DFT results

Calculations on SrCdCu4O6 [Pmm2] (+1.2% biaxial strain in the (001) plane) with hybrid DFT (HSE06) yield a volume of 12.8 Å³ per atom.

With DFT (PBEsol), we obtain for Ag3Zr6Ti2Hf [Cmmm, orthorhombic] a volume of 19.8 Å³ per atom.

Calculations on HSbS2 [C2/m, monoclinic] ((010) in-plane biaxial strain of +1.6%) with r2SCAN+D3(BJ) yield a volume of 21.6 Å³ per atom.

With optPBE-vdW, we obtain for V2Si [I4/mcm, tetragonal] a volume of 13.4 Å³ per atom.